At the HSE06 level, tetragonal NiPd5 (P4/mmm, tetragonal) (remark: doubtful) shows a volume of 14.5 Å3/atom.
According to PET-MAD-S 1.6+D3(BJ) (machine-learned potential), monoclinic As6GeSn5 (Cm, monoclinic) has a volume of 27.3 Å3/atom.
According to GFN1-xTB (tight binding), SnSi5C6 (P3m1) (-0.8% biaxial strain in the (0001) plane) has a volume of 11.4 Å3/atom.
At the r2SCAN+D4 level, monoclinic Al4SSe3 (Cm, monoclinic) shows a volume of 24.3 Å3/atom.